DFT results

When an O atom (bonded to 3 Ga; to 1 In and 3 Ga without the defect; 2.54 Å from the defect) at an O vacancy (charge +2; the missing O was bonded to 2 Ga and 1 Zn; nearest metals Ga at 1.8 Å, Zn at 2.0 Å, Ga at 2.1 Å, Ga at 3.3 Å and Ga at 3.7 Å) in amorphous InGaZnO4 of low density (5.53 g/cm³) is calculated with HSE06 on r2SCAN geometries (remark: such values missed their lab check; a learned potential made the glass; the sign means little, as η is near 1), the ¹⁷O quadrupolar coupling constant C_Q is -5.13 MHz.